First-principles data

AgFSrTe [P4/nmm], P-for-Te substitution (PTe), substitution level 1/8 by r2SCAN (remark: doubtful) -> total magnetic moment per cell 0.333 μ_B, largest single-site spin moment (m_max) 0.098 μ_B
AlLa3S7Zn [P6_3], Ca-for-La substitution (CaLa), substitution level 1/12 by vdW-DF-cx (remark: doubtful: it includes the strain energy of another functional's geometry) -> substitution energy 2.1 eV
NbOI3 [C2], Mo substituting for Nb, 1 in 6 by rVV10 -> total magnetic moment per cell 1 μ_B
AuI4NaO12 [P1, no. 1], Ti substitutional on I (site 2 of 4), on 1 of 8 sublattice sites by vdW-DF2 -> total magnetic moment per cell 1.004 μ_B, largest single-site spin moment (m_max) 0.223 μ_B
HfMo8Nb2 [C2/m], (001) surface plane, film thickness 13.7 Å by HSE06 -> density of electronic states g(E) within roughly 0.2 eV on either side of the Fermi level 0.587 states/eV per atom
rubidium hexafluororuthenate(V) [R-3m], (11-20) surface plane, film thickness 3.9 Å by r2SCAN -> surface energy σ 0.1 J m⁻²
IrRh9Ti2 [P4/mmm] by r2SCAN -> density of electronic states g(E) within roughly 0.4 eV on either side of the Fermi level 0.852 states/eV per atom
TiSi2-type Al2Ru, (001) surface plane, film thickness 6.6 Å by rSCAN -> work function Φ 4.6 eV